Computed values

* low-density amorphous InGaZnO$_{4}$ (5.53 g/cm³), O atom (bonded to 1 In, 1 Ga and 1 Zn at 1.83 to 2.06 Å), quenched sample no. 4, free of defects: r²SCAN (remark: such values missed their lab check; a learned potential made the glass) C_Q(¹⁷O) 6.22 MHz, quadrupolar asymmetry parameter η$_{Q}$ 0.09